An O atom (bonded to 2 Ga and 1 Zn; 3.48 Å from the defect) at interstitial H (charge +1; as a hydroxyl; nearest metals Zn at 2.3 Å, Zn at 2.4 Å, Zn at 2.4 Å, Ga at 2.6 Å and Zn at 3.1 Å) in amorphous Ga-Zn oxide (Ga:Zn = 1:5) was studied in DFT (r2SCAN) (remark: not checked against measurements; a learned potential made the glass; includes a lasting rearrangement of the glass; without the cell's charged background, about 0.2 eV higher per unit of positive charge; with the core hole its sign may differ), where its initial-state O 1s binding-energy shift (relative to its element's mean in the defect-free film) equals 0.07 eV and its initial-state O 1s binding-energy shift (relative to the same atom without the defect) equals 0.04 eV.
Within DFT (r2SCAN), an O atom (bonded to 1 Ga and 2 Zn; 3.62 Å from the defect) at interstitial H (charge -1; as a hydroxyl; nearest metals Ga at 2.4 Å, Zn at 2.5 Å, In at 2.6 Å, Zn at 2.8 Å and Zn at 2.8 Å) in amorphous phase of In-Ga-Zn-O with 1:3:2 cation stoichiometry (remark: not checked against measurements; a learned potential made the glass; metals trap two of the electrons, and in HSE06 such forms are almost never as stable as charge +1; without the cell's charged background, about 0.2 eV higher per unit of positive charge; with the core hole its sign may differ) is found to have an initial-state O 1s binding-energy shift (relative to its element's mean in the defect-free film) of 0.47 eV and an initial-state O 1s binding-energy shift (relative to the same atom without the defect) of 0.18 eV.
An O atom (bonded to 1 Ga and 3 Zn; 3.13 Å from the defect) at an O vacancy (charge 0; the missing O was bonded to 1 Ga and 3 Zn; nearest metals Zn at 1.5 Å, Zn at 1.6 Å, Zn at 1.9 Å, Ga at 1.9 Å and Zn at 3.7 Å) in amorphous Ga-Zn oxide (Ga:Zn = 1:1) was studied in DFT (r2SCAN) (remark: not checked against measurements; a learned potential made the glass; with the core hole its sign may differ), where its initial-state O 1s binding-energy shift (relative to its element's mean in the defect-free film) equals 0.09 eV and its initial-state O 1s binding-energy shift (relative to the same atom without the defect) equals 0.03 eV.
Within DFT (r2SCAN), an O atom (bonded to 1 In and 2 Ga; to 1 In, 2 Ga and 1 Zn without the defect; 2.68 Å from the defect) at an O vacancy (charge 0; the missing O was bonded to 2 In, 1 Ga and 1 Zn; nearest metals Zn at 1.7 Å, In at 2.1 Å, In at 2.1 Å, Ga at 2.5 Å and In at 3.3 Å) in amorphous In-Ga-Zn oxide (In:Ga:Zn = 1:2:1) (remark: not checked against measurements; a learned potential made the glass; with the core hole its sign may differ) is found to have an initial-state O 1s binding-energy shift (relative to its element's mean in the defect-free film) of 0.65 eV and an initial-state O 1s binding-energy shift (relative to the same atom without the defect) of 0.04 eV.
Within DFT (r2SCAN), an O atom (bonded to 2 In, 1 Ga and 1 Zn; 3.82 Å from the defect) at interstitial H (charge -1; as a hydroxyl; nearest metals Ga at 2.3 Å, Ga at 2.4 Å, In at 2.7 Å, In at 2.8 Å and In at 3.0 Å) in amorphous In-Ga-Zn oxide (In:Ga:Zn = 2:3:1) (remark: not checked against measurements; a learned potential made the glass; metals trap two of the electrons, and in HSE06 such forms are almost never as stable as charge +1; includes a lasting rearrangement of the glass; without the cell's charged background, about 0.2 eV higher per unit of positive charge; with the core hole its sign may differ) is found to have an initial-state O 1s binding-energy shift (relative to its element's mean in the defect-free film) of 0.22 eV and an initial-state O 1s binding-energy shift (relative to the same atom without the defect) of 0.31 eV.
Within DFT (r2SCAN), an O atom (bonded to 1 Ga and 3 Zn; 3.23 Å from the defect) at interstitial H (charge +1; as a hydroxyl; nearest metals Ga at 2.4 Å, Ga at 2.6 Å, Ga at 2.8 Å, In at 3.1 Å and Zn at 3.1 Å) in amorphous phase of In-Ga-Zn-O with 2:1:1 cation stoichiometry (remark: not checked against measurements; a learned potential made the glass; without the cell's charged background, about 0.2 eV higher per unit of positive charge; with the core hole its sign may differ) is found to have an initial-state O 1s binding-energy shift (relative to its element's mean in the defect-free film) of 0.11 eV and an initial-state O 1s binding-energy shift (relative to the same atom without the defect) of 0.03 eV.
An O atom (bonded to 4 Zn; 2.88 Å from the defect) at an O vacancy with one H 4.0 Å away (charge -1; as H on metal; the missing O was bonded to 4 Zn; the metals nearest to the vacant site are In at 1.9 Å, Zn at 2.0 Å, Zn at 2.0 Å, Zn at 2.0 Å and In at 3.2 Å) in amorphous indium zinc oxide with an atomic In:Zn ratio of 1:5 was studied in DFT (r2SCAN) (remark: not checked against measurements; a learned potential made the glass; it may ionize in a larger cell; metals trap two of the electrons, and in HSE06 such forms are almost never as stable as charge +1; without the cell's charged background, about 0.2 eV higher per unit of positive charge; with the core hole its sign may differ), where its initial-state O 1s binding-energy shift (relative to its element's mean in the defect-free film) equals 0.44 eV and its initial-state O 1s binding-energy shift (relative to the same atom without the defect) equals 0.47 eV.
Within DFT (r2SCAN), an O atom (bonded to 2 In and 1 Ga; 2.57 Å from the defect) at interstitial H (charge -1; as H on metal; nearest metals In at 1.9 Å, In at 1.9 Å, Ga at 2.6 Å, In at 3.2 Å and Ga at 3.3 Å) in amorphous indium gallium oxide with an atomic In:Ga ratio of 2:1 (remark: not checked against measurements; a learned potential made the glass; usually not the lowest form at this charge; includes a lasting rearrangement of the glass; without the cell's charged background, about 0.2 eV higher per unit of positive charge; with the core hole its sign may differ) is found to have an initial-state O 1s binding-energy shift (relative to its element's mean in the defect-free film) of -0.87 eV and an initial-state O 1s binding-energy shift (relative to the same atom without the defect) of -0.16 eV.
Within DFT (r2SCAN), an O atom (bonded to 1 In and 2 Zn; to 1 In and 3 Zn without the defect; 3.09 Å from the defect) at an O vacancy holding two H (charge 0; as two H on metals; the missing O was bonded to 2 In and 2 Zn; nearest metals In at 2.2 Å, In at 2.2 Å, Zn at 2.4 Å, Zn at 3.1 Å and Zn at 3.1 Å) in amorphous phase of In-Ga-Zn-O with 2:1:3 cation stoichiometry (remark: not checked against measurements; a learned potential made the glass; with the core hole its sign may differ) is found to have an initial-state O 1s binding-energy shift (relative to its element's mean in the defect-free film) of -0.47 eV and an initial-state O 1s binding-energy shift (relative to the same atom without the defect) of -0.32 eV.
Within DFT (r2SCAN), an O atom (bonded to 1 Ga and 3 Zn; 3.90 Å from the defect) at an O vacancy with one H 3.0 Å away (charge -1; as H on metal; the missing O was bonded to 1 In and 2 Zn; the metals nearest to the vacant site are In at 1.5 Å, Zn at 1.7 Å, Zn at 2.6 Å, Ga at 3.1 Å and Zn at 3.1 Å) in amorphous phase of In-Ga-Zn-O with 1:1:4 cation stoichiometry (remark: not checked against measurements; a learned potential made the glass; metals trap two of the electrons, and in HSE06 such forms are almost never as stable as charge +1; without the cell's charged background, about 0.2 eV higher per unit of positive charge; with the core hole its sign may differ) is found to have an initial-state O 1s binding-energy shift (relative to its element's mean in the defect-free film) of 0.15 eV and an initial-state O 1s binding-energy shift (relative to the same atom without the defect) of -0.12 eV.
Within DFT (r2SCAN), an O atom (neighbours Ga at 1.81 Å (which has 4 O), In at 2.11 Å (5 O), In at 2.16 Å (6 O)) in amorphous phase of In-Ga-Zn-O with 3:2:1 cation stoichiometry (defect-free, melt-quenched sample 3) (remark: not checked against measurements; a learned potential made the glass) is found to have an initial-state O 1s binding-energy shift (relative to its element's mean in the defect-free film) of -0.13 eV.
Within DFT (r2SCAN), an O atom (bonded to 2 In and 1 Ga; to 3 In and 1 Ga without the defect; 3.21 Å from the defect) at an O vacancy (charge +2; the missing O was bonded to 4 In; nearest metals In at 2.2 Å, In at 2.4 Å, In at 2.7 Å, In at 2.7 Å and In at 3.3 Å) in amorphous In-Ga oxide (In:Ga = 3:1) (remark: not checked against measurements; a learned potential made the glass; includes a lasting rearrangement of the glass; without the cell's charged background, about 0.2 eV higher per unit of positive charge; with the core hole its sign may differ) is found to have an initial-state O 1s binding-energy shift (relative to its element's mean in the defect-free film) of -0.29 eV and an initial-state O 1s binding-energy shift (relative to the same atom without the defect) of -0.06 eV.